Relaxed structures from a DFT study of these cases:
- B on Si's site with added H near the interface of nitrided SiO2 on the polar faces of 4H-SiC
- B on Si's site near the interface of nitrided SiO2 on the polar faces of 4H-SiC

They can include metastable forms and reference structures, such as a clean host or a free molecule. Learned potentials proposed many of the starting structures, and made any amorphous part.

A periodic cell (BC83H3N13O62Si121, charge -2, net moment 1 μB), relaxed in r2SCAN:
283
Lattice="11.0972 0 0 -0.4268 11.089 0 -0.4669 -0.38 26.8402" pbc="T T T"
C 7.986 0.697 0.548
C 2.019 2.058 0.721
C 3.285 7.289 0.706
C 0.204 7.945 0.698
C 10.122 2.943 0.805
C 6.338 6.515 0.768
N 4.998 1.384 0.92
C 1.214 5.054 0.87
N 8.367 8.788 0.897
N 5.4 9.559 0.864
N 2.449 10.248 0.945
N 10.541 10.967 0.903
N 7.086 3.604 0.976
N 4.188 4.287 0.978
N 9.248 5.823 1.008
Si 9.723 1.139 1.315
Si 5.024 7.853 1.291
Si 1.992 8.549 1.344
Si 10.042 9.287 1.308
Si 7.09 10.017 1.269
Si 1.572 0.32 1.375
Si 6.68 1.888 1.369
Si 3.754 2.588 1.369
Si 0.756 3.332 1.435
Si 8.772 4.129 1.448
Si 5.84 4.777 1.447
Si 2.94 5.518 1.439
Si 8.047 7.077 1.415
Si 4.148 10.761 1.377
Si -0.16 6.244 1.48
C 9.68 1.13 3.221
C 4.992 7.774 3.208
C 1.992 8.496 3.237
C 10.124 9.235 3.216
C 7.128 10.029 3.196
C 1.576 0.379 3.256
C 6.707 1.858 3.255
C 3.711 2.591 3.263
C 0.745 3.332 3.3
C 8.83 4.086 3.31
C 5.853 4.829 3.31
C 2.878 5.563 3.304
C -0.123 6.288 3.329
C 7.975 7.053 3.286
C 4.142 10.733 3.258
Si 6.275 0.141 3.874
Si 3.287 0.867 3.894
Si 0.299 1.599 3.889
Si 8.405 2.353 3.891
Si 5.428 3.09 3.908
Si 2.455 3.827 3.921
Si 10.545 4.562 3.926
Si 7.556 5.325 3.926
Si 4.583 6.061 3.91
Si 1.588 6.787 3.91
Si 9.686 7.539 3.912
Si 6.704 8.298 3.868
Si 3.707 9.01 3.869
Si 0.722 9.738 3.877
Si 8.839 10.481 3.855
C 6.28 0.136 5.786
C 3.296 0.873 5.789
C 0.306 1.606 5.781
C 8.419 2.347 5.79
C 5.436 3.091 5.798
C 2.453 3.833 5.805
C 10.556 4.566 5.809
C 7.562 5.322 5.81
C 4.584 6.063 5.8
C 1.593 6.791 5.804
C 9.693 7.536 5.801
C 6.7 8.282 5.778
C 3.716 9.003 5.779
C 0.732 9.734 5.775
C 8.842 10.479 5.763
Si 1.587 0.369 6.399
Si 9.699 1.107 6.403
Si 6.713 1.856 6.42
Si 3.729 2.597 6.421
Si 0.742 3.33 6.418
Si 8.839 4.081 6.41
Si 5.855 4.822 6.426
Si 2.88 5.563 6.421
Si -0.122 6.302 6.415
Si 7.983 7.05 6.423
Si 4.998 7.785 6.422
Si 2.012 8.516 6.428
Si 10.123 9.259 6.42
Si 7.133 9.999 6.411
Si 4.144 10.73 6.418
C 1.588 0.364 8.265
C 9.7 1.102 8.284
C 6.712 1.861 8.313
C 3.732 2.6 8.302
C 0.744 3.331 8.3
C 8.832 4.088 8.286
C 5.85 4.821 8.318
C 2.881 5.564 8.301
C -0.128 6.307 8.294
C 7.985 7.047 8.319
C 4.994 7.78 8.316
C 2.009 8.517 8.328
C 10.126 9.264 8.315
C 7.129 9.996 8.308
C 4.138 10.728 8.317
Si 7.998 0.629 8.941
Si 5 1.365 8.947
Si 2.035 2.056 8.919
Si 10.101 2.836 8.876
Si 7.135 3.592 8.939
Si 1.168 5.088 8.899
Si 9.272 5.805 8.936
Si 6.274 6.549 8.948
Si 8.42 8.778 8.946
Si -0.09 -0.1 8.963
Si 4.142 4.323 8.955
Si 3.287 7.286 8.963
Si 0.297 8.023 8.959
Si 5.418 9.5 8.952
Si 2.418 10.251 8.982
C 10.092 2.836 10.725
C 8.014 0.633 10.838
C 5.002 1.368 10.841
C 2.02 1.953 10.781
C 7.142 3.598 10.836
C 1.17 5.086 10.759
C 9.275 5.802 10.84
C 6.276 6.549 10.846
C 8.428 8.795 10.841
C 0.011 -0.066 10.868
C 4.135 4.318 10.864
C 3.272 7.29 10.87
C 0.282 8.013 10.867
C 5.399 9.496 10.854
C 2.343 10.311 10.893
Si 0.754 3.285 11.156
B 1.596 0.386 11.38
Si 9.766 1.13 11.438
Si 6.711 1.869 11.443
Si 8.874 4.062 11.441
Si 7.999 7.058 11.439
Si 3.671 2.564 11.464
Si 5.86 4.817 11.479
Si 2.842 5.547 11.491
Si -0.112 6.271 11.489
Si 4.982 7.761 11.493
Si 1.974 8.547 11.489
Si 10.157 9.319 11.475
Si 7.119 10.007 11.455
Si 4.092 10.74 11.463
C 0.743 3.329 12.88
C 9.736 1.172 13.34
C 6.691 1.885 13.315
C 8.003 7.061 13.307
C 7.114 10.013 13.347
C 3.691 2.61 13.378
C 8.906 4.052 13.364
C 5.906 4.833 13.398
C 2.828 5.508 13.435
C -0.125 6.253 13.449
C 4.971 7.728 13.422
C 1.968 8.495 13.382
C 10.119 9.318 13.392
C 4.134 10.717 13.359
C 1.594 0.418 13.475
Si 6.251 0.16 13.941
Si 0.392 1.813 13.878
Si 8.419 2.357 13.922
Si 2.218 3.734 13.896
Si -0.363 4.375 13.905
Si 7.666 5.332 13.924
Si 3.682 8.992 13.931
Si 8.815 10.558 13.942
Si 3.304 0.881 13.995
Si 5.42 3.124 13.982
Si 9.686 7.591 13.952
Si 6.702 8.268 13.971
Si 4.553 5.968 14.053
Si 1.569 6.741 14.077
Si 0.728 9.786 14.053
C 0.742 3.303 15.199
O 7.949 5.458 15.547
H 6.717 8.257 15.455
O 3.638 0.97 15.634
O 8.391 2.194 15.57
O 3.496 8.941 15.563
O 8.556 10.737 15.587
N 6.302 0.409 15.695
O 4.559 5.688 15.704
N 9.512 7.78 15.674
N 5.379 3.105 15.755
N 0.739 9.439 15.827
N 1.631 6.802 15.87
Si 7.924 0.755 16.185
Si 5.053 1.463 16.284
H 0.73 3.286 16.289
Si 2.131 8.449 16.286
Si 8.988 6.329 16.429
Si 5.015 4.495 16.724
O 10.353 5.451 16.724
Si -0.613 8.784 16.695
Si 0.61 6.267 17.177
O 6.123 5.169 17.721
O 0.028 7.693 17.736
O 7.923 0.869 17.771
O 3.92 3.937 17.836
O 8.224 6.779 17.758
O 2.59 8.429 17.822
O 9.758 9.69 17.835
O 4.909 1.517 17.911
Si 6.874 6.35 18.518
O 1.157 5.665 18.613
Si 3.999 2.589 18.745
O 5.953 7.676 18.692
O 0.276 0.658 18.827
O 2.512 1.995 18.961
Si 10.006 10.475 19.216
Si 7.621 0.388 19.269
O 6.027 10.342 19.323
Si 2.464 8.86 19.354
O 2.072 10.429 19.379
Si 1.718 0.748 19.564
Si 5.533 8.839 19.74
O 9 -0.237 19.795
O 7.429 5.815 19.935
Si 0.676 6.386 20.024
O 3.943 8.782 19.995
O 7.404 1.736 20.133
O 10.133 6.224 20.12
O 1.429 7.846 20.098
O 4.616 2.799 20.219
O -0.38 9.818 20.56
Si 8.797 5.524 20.752
O 8.919 3.893 20.858
O 6.223 8.45 21.142
O 1.41 0.878 21.166
Si 7.909 2.71 21.337
O 1.179 5.663 21.391
Si 5.118 2.615 21.741
Si 0.205 10.685 21.828
O 6.538 3.389 21.895
O 5.441 1.075 22.155
O 8.56 6.131 22.22
O 7.596 10.42 22.158
O 8.639 1.835 22.491
Si 6.602 9.205 22.505
O 3.975 3.118 22.749
O 10.518 0.055 22.767
O 1.262 9.92 22.79
Si 8.961 0.33 23.008
Si 1.277 5.787 22.999
O 5.307 9.812 23.247
O 2.323 6.932 23.444
O 7.33 8.155 23.448
Si 5.283 0.243 23.54
O 1.827 4.377 23.534
Si 7.721 6.601 23.5
O 6.389 5.697 23.668
O -0.117 6.121 23.732
O 3.719 0.234 23.859
Si 3.173 3.66 24.039
Si 2.034 10.368 24.156
O 8.612 0.005 24.567
O 4.578 7.313 24.654
O 6.146 0.868 24.774
O 4.191 4.678 24.771
Si 5.286 5.862 24.834
O 8.629 6.53 24.81
Si 2.984 7.527 24.791
O 2.578 9.067 24.914
O 1.5 0.138 25.114
O 2.631 2.532 25.058
Si 10.119 6.044 25.11
O -0.063 2.153 25.204
O 8.271 2.361 25.341
O 9.975 4.46 25.45
Si 7.604 0.86 25.535
Si 1.412 1.653 25.697
Si 9.73 2.905 25.838
O 2.528 6.71 26.118
O -0.293 7.143 26.118
O 6.113 5.877 26.207
H 0.795 4.683 26.62

A periodic cell (BC83H3N13O62Si121, charge -1), relaxed in r2SCAN:
283
Lattice="11.0972 0 0 -0.4268 11.089 0 -0.4669 -0.38 26.8402" pbc="T T T"
C 7.986 0.703 0.55
C 2.028 2.061 0.718
C 3.287 7.291 0.702
C 0.208 7.949 0.694
C 10.13 2.941 0.803
C 6.34 6.517 0.763
N 5.006 1.379 0.929
C 1.215 5.06 0.869
N 8.375 8.787 0.893
N 5.406 9.567 0.872
N 2.45 10.251 0.945
N 10.544 10.972 0.902
N 7.095 3.61 0.977
N 4.194 4.287 0.977
N 9.25 5.825 1.012
Si 9.729 1.136 1.319
Si 5.027 7.855 1.293
Si 1.994 8.552 1.342
Si 10.046 9.29 1.307
Si 7.104 10.008 1.266
Si 1.578 0.326 1.37
Si 6.681 1.904 1.363
Si 3.759 2.591 1.373
Si 0.765 3.334 1.434
Si 8.777 4.137 1.443
Si 5.842 4.778 1.447
Si 2.945 5.517 1.437
Si 8.049 7.077 1.415
Si 4.14 10.759 1.372
Si -0.158 6.252 1.477
C 9.684 1.135 3.219
C 6.711 1.858 3.25
C 4.994 7.774 3.206
C 1.993 8.498 3.235
C 10.126 9.24 3.216
C 7.13 10.03 3.192
C 1.579 0.38 3.254
C 3.713 2.593 3.264
C 0.747 3.336 3.297
C 8.832 4.089 3.306
C 5.856 4.829 3.309
C 2.883 5.565 3.301
C -0.118 6.289 3.324
C 7.981 7.058 3.286
C 4.143 10.735 3.255
Si 6.277 0.141 3.89
Si 3.288 0.871 3.902
Si 0.301 1.606 3.895
Si 8.408 2.353 3.902
Si 5.426 3.09 3.912
Si 2.454 3.83 3.925
Si 10.549 4.562 3.935
Si 7.558 5.33 3.934
Si 4.584 6.064 3.917
Si 1.592 6.789 3.92
Si 9.691 7.54 3.918
Si 6.7 8.299 3.872
Si 3.71 9.008 3.876
Si 0.722 9.74 3.884
Si 8.839 10.488 3.858
C 6.275 0.139 5.787
C 3.291 0.875 5.789
C 0.301 1.608 5.779
C 8.414 2.351 5.791
C 5.432 3.094 5.797
C 2.449 3.835 5.803
C 10.552 4.569 5.809
C 7.559 5.325 5.81
C 4.581 6.065 5.799
C 1.589 6.794 5.805
C 9.69 7.539 5.8
C 6.696 8.284 5.776
C 3.711 9.006 5.779
C 0.728 9.737 5.775
C 8.837 10.481 5.76
Si 1.583 0.372 6.406
Si 9.695 1.11 6.409
Si 6.708 1.86 6.428
Si 3.725 2.599 6.428
Si 0.739 3.333 6.424
Si 8.836 4.084 6.419
Si 5.852 4.824 6.434
Si 2.876 5.565 6.428
Si -0.126 6.305 6.424
Si 7.981 7.052 6.43
Si 4.995 7.786 6.428
Si 2.008 8.518 6.437
Si 10.121 9.262 6.426
Si 7.129 10.001 6.417
Si 4.139 10.731 6.427
C 1.586 0.366 8.267
C 9.698 1.104 8.282
C 6.71 1.863 8.313
C 3.729 2.602 8.301
C 0.741 3.333 8.298
C 8.83 4.09 8.286
C 5.848 4.823 8.317
C 2.879 5.566 8.3
C -0.13 6.309 8.295
C 7.983 7.049 8.318
C 4.993 7.782 8.314
C 2.006 8.52 8.329
C 10.124 9.267 8.314
C 7.127 9.998 8.306
C 4.135 10.73 8.318
Si 7.996 0.631 8.945
Si 2.032 2.058 8.926
Si 10.099 2.838 8.88
Si 7.133 3.594 8.946
Si 1.166 5.09 8.903
Si 9.27 5.807 8.943
Si -0.092 -0.098 8.971
Si 4.998 1.368 8.952
Si 4.14 4.325 8.96
Si 6.272 6.551 8.953
Si 3.285 7.288 8.967
Si 0.294 8.026 8.964
Si 8.418 8.78 8.951
Si 5.416 9.502 8.957
Si 2.415 10.254 8.99
C 10.09 2.838 10.725
C 8.012 0.635 10.837
C 4.999 1.37 10.84
C 2.018 1.957 10.783
C 7.141 3.6 10.836
C 1.169 5.089 10.758
C 9.274 5.804 10.841
C 6.275 6.55 10.846
C 8.427 8.797 10.84
C 0.007 -0.064 10.87
C 4.134 4.32 10.863
C 3.272 7.291 10.87
C 0.281 8.016 10.867
C 5.398 9.497 10.852
C 2.342 10.312 10.895
Si 0.752 3.288 11.159
B 1.594 0.387 11.405
Si 9.764 1.131 11.442
Si 6.709 1.87 11.447
Si 8.873 4.063 11.446
Si 7.997 7.06 11.443
Si 3.669 2.568 11.467
Si 5.859 4.819 11.483
Si 2.841 5.548 11.495
Si -0.113 6.273 11.495
Si 4.981 7.763 11.497
Si 1.973 8.549 11.492
Si 10.154 9.322 11.479
Si 7.117 10.008 11.459
Si 4.091 10.742 11.465
C 0.74 3.334 12.881
C 9.734 1.175 13.34
C 6.689 1.887 13.316
C 8.002 7.064 13.308
C 7.111 10.015 13.347
C 1.593 0.42 13.449
C 3.689 2.613 13.376
C 8.905 4.054 13.366
C 5.905 4.835 13.399
C 2.827 5.511 13.435
C -0.126 6.256 13.45
C 4.969 7.73 13.421
C 1.967 8.497 13.38
C 10.116 9.32 13.391
C 4.134 10.719 13.356
Si 6.249 0.163 13.944
Si 0.39 1.816 13.875
Si 8.416 2.358 13.926
Si 2.216 3.736 13.896
Si -0.365 4.378 13.909
Si 7.665 5.335 13.927
Si 3.681 8.995 13.93
Si 8.812 10.561 13.945
Si 3.303 0.883 13.989
Si 5.417 3.127 13.985
Si 9.684 7.594 13.955
Si 6.7 8.271 13.974
Si 0.726 9.788 14.05
Si 4.552 5.971 14.056
Si 1.569 6.745 14.08
C 0.743 3.3 15.199
O 7.95 5.463 15.548
H 6.713 8.261 15.456
O 3.631 0.97 15.627
O 8.386 2.196 15.572
O 3.495 8.948 15.56
O 8.551 10.74 15.587
N 6.297 0.411 15.695
O 4.558 5.69 15.704
N 9.51 7.785 15.674
N 5.372 3.106 15.755
N 0.738 9.447 15.821
N 1.634 6.81 15.868
Si 7.919 0.758 16.189
Si 5.045 1.463 16.284
H 0.732 3.282 16.289
Si 2.131 8.458 16.286
Si 8.989 6.332 16.432
Si 5.014 4.497 16.727
O 10.356 5.455 16.718
Si -0.613 8.789 16.694
Si 0.613 6.272 17.175
O 6.127 5.169 17.719
O 0.029 7.697 17.733
O 7.917 0.87 17.774
O 3.92 3.941 17.84
O 8.226 6.781 17.76
O 2.587 8.446 17.821
O 9.76 9.698 17.831
O 4.896 1.515 17.909
Si 6.877 6.35 18.519
O 1.163 5.67 18.609
Si 3.997 2.593 18.748
O 5.954 7.675 18.693
O 0.277 0.661 18.835
O 2.51 2.005 18.98
Si 10.007 10.476 19.216
Si 7.621 0.387 19.272
O 6.027 10.342 19.329
Si 2.466 8.866 19.356
O 2.076 10.436 19.393
Si 1.718 0.753 19.575
Si 5.533 8.838 19.739
O 9.001 -0.238 19.797
O 7.433 5.815 19.937
Si 0.682 6.389 20.018
O 3.944 8.781 19.997
O 7.408 1.734 20.14
O 10.139 6.224 20.119
O 1.431 7.849 20.098
O 4.628 2.802 20.217
O -0.381 9.814 20.561
Si 8.803 5.524 20.747
O 8.926 3.894 20.862
O 6.221 8.447 21.145
O 1.406 0.877 21.178
Si 7.918 2.71 21.338
O 1.188 5.665 21.387
Si 5.128 2.613 21.736
Si 0.204 10.678 21.827
O 6.547 3.383 21.907
O 5.44 1.07 22.154
O 8.57 6.134 22.219
O 7.588 10.427 22.162
O 8.652 1.837 22.496
Si 6.601 9.204 22.503
O 10.52 0.038 22.779
O 3.986 3.115 22.751
O 1.26 9.911 22.794
Si 8.965 0.328 23.003
Si 1.291 5.785 22.99
O 5.307 9.808 23.256
O 2.343 6.923 23.445
O 7.336 8.162 23.45
Si 5.28 0.239 23.534
O 1.833 4.373 23.534
Si 7.729 6.608 23.491
O 6.396 5.704 23.669
O -0.099 6.123 23.735
O 3.717 0.229 23.866
Si 3.183 3.662 24.032
Si 2.034 10.362 24.153
O 8.616 0.011 24.57
O 4.588 7.32 24.686
O 6.138 0.869 24.777
O 4.196 4.682 24.775
Si 5.294 5.864 24.831
O 8.636 6.535 24.808
Si 2.99 7.526 24.79
O 2.571 9.062 24.925
O 1.504 0.135 25.121
O 2.644 2.537 25.064
Si 10.126 6.05 25.099
O -0.055 2.16 25.211
O 8.269 2.366 25.35
Si 7.598 0.865 25.519
O 9.979 4.468 25.462
Si 1.423 1.655 25.685
Si 9.732 2.91 25.828
O 2.531 6.706 26.121
O -0.289 7.146 26.12
O 6.125 5.868 26.21
H 0.794 4.688 26.62

A periodic cell (BC83H3N13O62Si121, net moment 1 μB), relaxed in r2SCAN:
283
Lattice="11.0972 0 0 -0.4268 11.089 0 -0.4669 -0.38 26.8402" pbc="T T T"
C 7.982 0.706 0.541
C 2.022 2.063 0.714
C 3.283 7.292 0.694
C 0.205 7.952 0.686
C 10.125 2.944 0.796
C 6.337 6.521 0.757
N 5.001 1.382 0.921
C 1.212 5.063 0.863
N 8.37 8.79 0.886
N 5.402 9.57 0.865
N 2.446 10.254 0.94
N 10.539 10.975 0.896
N 7.09 3.613 0.971
N 4.189 4.289 0.972
N 9.246 5.829 1.007
Si 9.724 1.139 1.306
Si 6.677 1.907 1.349
Si 5.024 7.857 1.281
Si 1.991 8.555 1.33
Si 10.041 9.292 1.294
Si 7.099 10.011 1.253
Si 1.573 0.328 1.359
Si 3.754 2.593 1.361
Si 0.76 3.337 1.424
Si 8.772 4.14 1.431
Si 5.838 4.781 1.436
Si 2.941 5.519 1.426
Si 8.045 7.08 1.406
Si 4.136 10.762 1.359
Si -0.162 6.254 1.466
C 1.574 0.382 3.247
C 9.678 1.137 3.21
C 6.705 1.861 3.241
C 4.989 7.777 3.199
C 1.989 8.5 3.227
C 10.12 9.242 3.207
C 7.124 10.033 3.184
C 4.139 10.737 3.246
C 3.709 2.597 3.257
C 0.742 3.339 3.29
C 8.826 4.093 3.298
C 5.851 4.833 3.303
C 2.878 5.568 3.294
C -0.123 6.292 3.317
C 7.976 7.061 3.28
Si 8.832 10.491 3.844
Si 6.273 0.144 3.877
Si 3.285 0.874 3.885
Si 0.294 1.61 3.878
Si 8.402 2.357 3.888
Si 5.422 3.094 3.899
Si 2.45 3.833 3.911
Si 10.542 4.566 3.921
Si 7.552 5.333 3.923
Si 4.579 6.067 3.907
Si 1.587 6.79 3.907
Si 9.686 7.542 3.905
Si 6.695 8.302 3.861
Si 3.706 9.01 3.862
Si 0.717 9.74 3.867
C 6.272 0.142 5.78
C 3.289 0.878 5.777
C 0.293 1.613 5.766
C 8.406 2.355 5.782
C 5.428 3.098 5.789
C 2.444 3.839 5.796
C 10.543 4.573 5.801
C 7.552 5.329 5.805
C 4.575 6.068 5.796
C 1.583 6.794 5.798
C 9.683 7.54 5.793
C 6.69 8.287 5.771
C 3.706 9.009 5.771
C 0.721 9.737 5.762
C 8.83 10.483 5.752
Si 1.577 0.374 6.371
Si 9.685 1.114 6.387
Si 6.702 1.863 6.417
Si 3.724 2.604 6.407
Si 0.731 3.339 6.401
Si 8.828 4.088 6.406
Si 5.846 4.828 6.425
Si 2.871 5.568 6.419
Si -0.132 6.307 6.412
Si 7.973 7.055 6.42
Si 4.989 7.79 6.419
Si 2.003 8.518 6.416
Si 10.113 9.261 6.405
Si 7.123 10.003 6.407
Si 4.137 10.735 6.407
C 1.58 0.37 8.238
C 9.686 1.11 8.268
C 6.703 1.866 8.31
C 3.729 2.607 8.289
C 0.731 3.34 8.282
C 8.823 4.094 8.28
C 5.84 4.827 8.316
C 2.871 5.569 8.301
C -0.136 6.311 8.291
C 7.975 7.053 8.315
C 4.985 7.786 8.313
C 2 8.519 8.317
C 10.115 9.264 8.301
C 7.12 10 8.305
C 4.134 10.735 8.308
Si -0.114 -0.099 8.909
Si 7.987 0.633 8.938
Si 4.994 1.372 8.944
Si 2.028 2.079 8.866
Si 10.09 2.843 8.866
Si 7.126 3.598 8.938
Si 1.158 5.092 8.897
Si 9.262 5.811 8.934
Si 6.264 6.555 8.949
Si 8.409 8.782 8.945
Si 2.421 10.247 8.933
Si 4.134 4.329 8.955
Si 3.28 7.29 8.963
Si 0.288 8.026 8.95
Si 5.41 9.505 8.955
C 2.01 1.943 10.739
C 10.084 2.842 10.716
C 0.02 -0.059 10.827
C 8.016 0.637 10.837
C 4.998 1.374 10.842
C 7.134 3.603 10.833
C 1.16 5.074 10.763
C 9.265 5.808 10.835
C 6.264 6.556 10.846
C 8.426 8.806 10.842
C 4.119 4.312 10.867
C 3.258 7.301 10.873
C 0.275 8.012 10.859
C 5.383 9.508 10.861
C 2.324 10.329 10.867
B 1.588 0.387 10.982
Si 0.737 3.273 11.157
Si 9.766 1.144 11.433
Si 6.711 1.875 11.448
Si 8.862 4.069 11.438
Si 7.99 7.063 11.442
Si 3.67 2.556 11.476
Si 5.85 4.821 11.482
Si 2.832 5.549 11.495
Si -0.123 6.27 11.488
Si 4.971 7.768 11.502
Si 1.952 8.55 11.494
Si 10.162 9.314 11.475
Si 7.112 10.014 11.463
Si 4.084 10.761 11.478
C 0.754 3.298 12.89
C 9.737 1.172 13.334
C 6.688 1.889 13.319
C 7.995 7.065 13.308
C 3.68 2.602 13.403
C 8.903 4.055 13.357
C 5.898 4.837 13.394
C 2.822 5.512 13.432
C -0.13 6.256 13.44
C 4.961 7.734 13.426
C 1.955 8.508 13.389
C 10.123 9.321 13.397
C 7.109 10.017 13.353
C 4.114 10.729 13.385
Si 8.416 2.36 13.925
Si 2.216 3.745 13.906
Si -0.372 4.392 13.894
Si 7.658 5.333 13.925
Si 8.814 10.558 13.949
Si 6.257 0.168 13.963
C 1.563 0.442 13.981
Si 0.339 1.844 13.97
Si 5.428 3.133 13.999
Si 9.675 7.587 13.963
Si 6.695 8.271 13.981
Si 3.673 8.992 13.952
Si 3.349 0.904 14.123
Si 4.549 5.972 14.06
Si 1.561 6.735 14.09
Si 0.704 9.728 14.153
C 0.718 3.367 15.209
O 7.939 5.446 15.544
H 6.711 8.262 15.463
O 8.428 2.193 15.567
O 3.478 8.928 15.578
O 8.595 10.736 15.591
N 6.348 0.419 15.71
O 3.719 0.995 15.729
O 4.551 5.688 15.702
N 9.506 7.76 15.681
N 5.425 3.126 15.764
N 1.626 6.767 15.877
N 0.733 9.374 15.888
Si 7.972 0.756 16.204
Si 5.144 1.496 16.343
H 0.69 3.345 16.297
Si 2.14 8.396 16.33
Si 8.983 6.303 16.437
Si 5.022 4.509 16.739
O 10.348 5.42 16.712
Si -0.634 8.739 16.745
Si 0.604 6.223 17.195
O 6.121 5.185 17.731
O 7.963 0.876 17.784
O 3.919 3.931 17.826
O 8.235 6.761 17.765
O 0.015 7.641 17.764
O 2.615 8.353 17.851
O 9.738 9.656 17.866
O 5.014 1.567 17.962
Si 6.883 6.356 18.537
O 1.159 5.623 18.622
O 5.976 7.692 18.69
O 0.311 0.623 18.809
Si 4.029 2.603 18.766
O 2.564 1.948 18.946
Si 10.02 10.466 19.232
Si 7.642 0.402 19.288
O 6.054 10.35 19.333
Si 2.491 8.822 19.378
O 2.091 10.387 19.364
Si 1.752 0.713 19.553
Si 5.56 8.845 19.749
O 9.029 -0.204 19.819
O 7.436 5.818 19.95
Si 0.688 6.357 20.035
O 3.971 8.773 20.014
O 7.409 1.751 20.144
O 10.145 6.216 20.13
O 1.451 7.811 20.116
O 4.616 2.857 20.241
O -0.367 9.799 20.568
Si 8.806 5.528 20.764
O 8.928 3.901 20.88
O 6.26 8.447 21.144
O 1.441 0.852 21.153
Si 7.919 2.717 21.353
O 1.191 5.627 21.399
Si 5.126 2.634 21.754
Si 0.222 10.675 21.826
O 6.551 3.391 21.925
O 5.427 1.083 22.145
O 8.571 6.153 22.227
O 7.606 10.429 22.169
O 8.655 1.841 22.504
Si 6.614 9.209 22.508
O 10.539 0.059 22.767
O 3.986 3.129 22.771
O 1.27 9.907 22.797
Si 8.983 0.334 23.005
Si 1.29 5.778 23.001
O 5.304 9.813 23.23
O 2.343 6.923 23.441
Si 5.279 0.242 23.522
Si 7.725 6.617 23.5
O 7.331 8.171 23.472
O 1.828 4.376 23.571
O 6.393 5.71 23.667
O -0.103 6.131 23.73
O 3.72 0.23 23.872
Si 3.184 3.667 24.055
Si 2.038 10.361 24.158
O 8.638 0.018 24.574
O 4.586 7.323 24.691
O 6.147 0.865 24.762
O 4.199 4.686 24.796
Si 5.295 5.869 24.832
O 8.631 6.535 24.816
Si 2.988 7.526 24.787
O 2.571 9.061 24.932
O 1.503 0.134 25.122
O 2.65 2.533 25.078
Si 10.123 6.054 25.094
O -0.056 2.161 25.206
O 8.265 2.373 25.345
Si 7.603 0.867 25.507
O 9.981 4.471 25.459
Si 1.42 1.654 25.68
Si 9.731 2.914 25.818
O 2.524 6.703 26.116
O -0.289 7.149 26.116
O 6.133 5.875 26.208
H 0.79 4.691 26.613
